Computed values

DFT (PBEsol) run on (110)-oriented Ca2Zn3Ge surface (space group Pmc2_1, #26), 11.4 Å slab finished: mean nearest-neighbour (NN) spacing = 2.679 Å, z_max − z_min of the slab's atomic positions = 10.31 Å, minimum interatomic distance = 2.426 Å